Q: What does DFT-r2SCAN give for TiRuTe [F-43m, no. 216]?
A: The net magnetic moment μ is 0.0 μB per atom.